Na3AuIn2 (space group Fd-3m), neutral In-on-Au antisite, 24-atom cell by GAM => density of states within about 0.4 eV of the Fermi level 0.381 states/eV per atom
β-Cr2N (space group P-31m), W substituting for Cr, 1 in 18 by HSE => density of states within about 0.4 eV of the Fermi level 0.648 states/eV per atom
BaO2F (space group R3m), P substituting for O (4-fold site), 1 in 16 by GGA-PBEsol (remark: doubtful: the cell isn't fully relaxed) => density of states within about 0.4 eV of the Fermi level 0.726 states/eV per atom
L12 VPt3, Ti_V center, on 1 of 8 sublattice sites by GGA-PBEsol => density of states within about 0.4 eV of the Fermi level 0.985 states/eV per atom, spin polarisation near the Fermi level 65.11 %, net spin moment of the cell 9.024 μB, largest spin moment on one atom 1.474 μB
Sr3MgP (space group Pm-3m), neutral Mg-on-Sr antisite, 40-atom cell by HSE => density of states within about 0.4 eV of the Fermi level 0.684 states/eV per atom
ordered Hf0.5Zr0.5Ir2Zn (space group P4/mmm), Ti_Zr center, on 1 of 4 sublattice sites by HSE (remark: doubtful) => density of states within about 0.4 eV of the Fermi level 0.089 states/eV per atom
Ba2Mg4Sn3Sb (space group P-4m2) by HSE => density of states within about 0.4 eV of the Fermi level 0.181 states/eV per atom
AuCu2InSn4 (space group P-3m1) by MS-B86bl => density of states within about 0.4 eV of the Fermi level 0.409 states/eV per atom
TaRuCu (space group I4mm), Pt substituting for Ru, 1 in 9 by HSE => density of states within about 0.4 eV of the Fermi level 0.346 states/eV per atom
ordered Ba1.5Sr1.5Mg (space group C2/m) by GGA-PBEsol => density of states within about 0.4 eV of the Fermi level 1.271 states/eV per atom
HfSc5Au8 (space group Cmmm) by HSE (remark: doubtful: the average over energy may be far from the value at the Fermi level itself, and can even change the other way) => density of states within about 0.4 eV of the Fermi level 0.524 states/eV per atom
Sr2PtAuN (space group P4/mmm) by SCAN+rVV10 => density of states within about 0.4 eV of the Fermi level 0.415 states/eV per atom
SrPdTe (space group P-6m2) by HSE => density of states within about 0.4 eV of the Fermi level 0.046 states/eV per atom
TiSn3NbS10 (space group P3m1) by r2SCAN+D3(BJ) => density of states within about 0.4 eV of the Fermi level 0.222 states/eV per atom
LaPtGeSi (space group P2_1/m), As_Ge center, on 1 of 8 sublattice sites by GGA-PBEsol => density of states within about 0.4 eV of the Fermi level 0.345 states/eV per atom
BaMgCu2Si2 (space group P-3m1), Zn_Cu center, 5.56% Zn substitution by HSE => density of states within about 0.4 eV of the Fermi level 0.385 states/eV per atom